r2SCAN+rVV10 shifted to the HSE06 gap run on PdPuI6 (space group C2/m, #12) finished: refractive index at 589 nm at 32° to the c axis = 1.18, refractive index along the b axis at 589 nm = 3.05, refractive index at 589 nm in a direction 55° from the a axis = 2.89
r2SCAN+U run on LaFe2SnO6 (space group P1, #1) finished: hole effective density of states (Nv) at room temperature = 5.8e+20 cm⁻³, VB1–VB2 splitting in the spin channel of the VBM = 1.28 eV, energy distance to the opposite-spin VBM = 1.06 eV